First-principles data

RPBE//rev-vdW-DF2 predicts that Mo(CO)2 adsorbed on Mo(110) precovered with 11.4 O per nm² (1.75 nm² cell) (remark: the same calculation in rev-vdW-DF2 missed its lab check on clean surfaces; the layer has a lower arrangement that the search missed; the clean surface's cell may differ in width) has a shift in adsorption energy vs. the clean surface (positive if weaker) of 2.03 eV.

RPBE//rev-vdW-DF2 predicts that RuCp2 adsorbed on Ru(0001) precovered with 1.9 (Cp) per nm² (lateral cell area: 1.59 nm²) (remark: the same calculation in rev-vdW-DF2 missed its lab check on clean surfaces; it binds differently on the clean surface) has a shift in adsorption energy vs. the clean surface (positive if weaker) of -0.15 eV.